## Hf₂TaS₃Te₃ (space group Cm)
HSE03 results
density of states within about 0.2 eV of the Fermi level: 0.343 states/eV per atom

## CrIr (space group P-6m2), (11-20) surface, 4.0 Å film
r²SCAN+rVV10 results
remark: doubtful: the cells may be in different spin or electronic states, so their differences needn't come from the stated change
density of states within about 0.2 eV of the Fermi level: 0.922 states/eV per atom

## Sc₄IrCo₂ intermetallic (space group R-3m), (0001) facet, 14.2-Å-thick slab
r2SCAN meta-GGA results
density of states within about 0.2 eV of the Fermi level: 0.612 states/eV per atom

## LaRhNP (space group P4/nmm)
mBEEF results
density of states within about 0.2 eV of the Fermi level: 0.405 states/eV per atom

## MoRu₂Al intermetallic (space group P4/mmm), (110) facet, 8.4-Å-thick slab
r²SCAN+SOC results
density of states within about 0.2 eV of the Fermi level: 0.741 states/eV per atom

## BaGa2Ge2 (space group Cmcm), (010) surface, 10.7 Å film
HSE06 hybrid DFT results
density of states within about 0.2 eV of the Fermi level: 0.282 states/eV per atom

## LaZrPd₂ intermetallic (space group P4/mmm)
DFT-LDA results
density of states within about 0.2 eV of the Fermi level: 0.997 states/eV per atom
mean Fermi velocity: 3.652 10⁵ m/s

## Zr2In (space group P63/mmc), (11-20) surface, 10.0 Å film
r2SCAN meta-GGA results
density of states within about 0.2 eV of the Fermi level: 1.142 states/eV per atom

## Mo₄InGeC₂ (space group P-6m2)
DFT-LDA results
density of states within about 0.2 eV of the Fermi level: 0.519 states/eV per atom

## MgPd₂Ag₆ intermetallic (space group C2/m)
BLYP results
density of states within about 0.2 eV of the Fermi level: 0.273 states/eV per atom

## TiVInC (space group P63mc), (11-20) surface, 4.6 Å film
r2SCAN meta-GGA results
density of states within about 0.2 eV of the Fermi level: 0.453 states/eV per atom

## Y2Al3Si2 (space group C2/m), (001) surface, 12.9 Å film
HSE06 hybrid DFT results
density of states within about 0.2 eV of the Fermi level: 0.316 states/eV per atom

## ordered BaSn₀.₅Ge₀.₅ (space group Amm2), (010) facet, 10.3-Å-thick slab
DFT (PBEsol) results
density of states within about 0.2 eV of the Fermi level: 0.792 states/eV per atom

## Pd₄CuIn intermetallic (space group C2/m), (110) facet, 10.4-Å-thick slab
r2SCAN meta-GGA results
density of states within about 0.2 eV of the Fermi level: 0.443 states/eV per atom

## Ti2ZnN (space group P63/mmc), (10-10) surface, 5.2 Å film
r2SCAN meta-GGA results
density of states within about 0.2 eV of the Fermi level: 0.719 states/eV per atom

## strontium platinum copper silicide (SrPt₂CuSi₂), (10-10)-oriented film, approximately 11 Å thick, indexed in the ordered unit cell, with Pd on the outermost Pt sites
DFT (PBEsol) results
remark: doubtful
density of states within about 0.2 eV of the Fermi level: 0.359 states/eV per atom

## ScCoBN (space group P4/nmm), (100) facet, 6.6-Å-thick slab
r2SCAN meta-GGA results
density of states within about 0.2 eV of the Fermi level: 0.372 states/eV per atom

## La₅PtZn₄ intermetallic (space group P4/mmm), (110) facet, 10.4-Å-thick slab
HSE06 hybrid DFT results
density of states within about 0.2 eV of the Fermi level: 0.651 states/eV per atom

## CaYTeSe (space group R3m), (11-20) facet, 8.4-Å-thick slab
DFT (PBEsol) results
density of states within about 0.2 eV of the Fermi level: 0.543 states/eV per atom

## vanadium selenide (VSe₂) (space group P6₃/mmc), 2D slab, thickness 1 layer
r²SCAN+D3(BJ) results
density of states within about 0.2 eV of the Fermi level: 0.487 states/eV per atom
spin polarisation near the Fermi level: 84.25 %
largest spin moment on one atom: 1.314 μB

## BaPtZn₃ intermetallic (space group Cmc2₁)
MS-PBEl results
density of states within about 0.2 eV of the Fermi level: 0.512 states/eV per atom

## Y₃Au₂Zn intermetallic (space group P4/mmm)
HSEsol results
density of states within about 0.2 eV of the Fermi level: 0.522 states/eV per atom

## Ru₄Pt₃ intermetallic (space group I4/mmm), (110) facet, 5.7-Å-thick slab
HSE06 hybrid DFT results
density of states within about 0.2 eV of the Fermi level: 0.771 states/eV per atom

## YScIrZn intermetallic (space group F-43m)
r2SCAN meta-GGA results
density of states within about 0.2 eV of the Fermi level: 0.525 states/eV per atom
mean Fermi velocity: 5.789 10⁵ m/s